Calculated properties

GW (G0W0 from PBEsol) gives AlB3N4 (space group No. 187) a calculated bandgap of 4.33 eV.